Formula & Space group & System & Method & ⟨d⟩ from the Al site to its 4 NNs [Å] \\
\hline
Al4BAs3Sb2 & Cm & - & r2SCAN & 2.520 \\
Al$_{2}$SSe$_{2}$ & Cc, monoclinic & using the Ga$_{2}$SSe$_{2}$ cell parameters & r2SCAN & 2.372 \\